| compound | symmetry | case | method | remark | result |
|---|---|---|---|---|---|
| NiPd7B4 | Cm | -1.6% uniaxial strain along [001] | r2SCAN | - | volume 12.3 A^3/atom |
| ordered Zr0.5Ti0.5Ir3 | Fm-3m, cubic | - | PBEsol+DMFT | - | max. long-lived d moment (PM state) 0.042 μ_B; largest instantaneous d-shell magnetic moment 1.561 μ_B; quasiparticle mass renormalization 1.009 |
| TaN | P63mc, hexagonal | - | PBEsol | doubtful | ⟨vF⟩ 3.056 10⁵ m/s |
| ordered Ti3Al0.5In0.5N | P4/mmm, tetragonal | - | LDA | - | calculated energy gap 0.00 eV |
| PbSrH2O2ClBr | P3m1, trigonal | +0.8% uniaxial strain along [11-20] | HSE06 | - | calculated min. direct gap 4.806 eV; hole effective mass (harmonic mean over directions) 1.757 mₑ; strain energy per atom 0.135 meV/atom; σ_uniaxial (tensile > 0) 0.341 GPa |
| Cu2AgSc2 | I4/mmm, tetragonal | - | HISS | - | calculated energy gap 0.00 eV |
| SnZr4C2Se | P-6m2, hexagonal | -2.25% biaxial strain in the (0001) plane, other dimensions held | HSE03 | - | calculated energy gap 0.00 eV |
| CdZn2Hg3Se3Te3 | Cm, monoclinic | - | PET-MAD-S 1.6 (machine-learned potential) | - | E_form -0.45 eV/atom |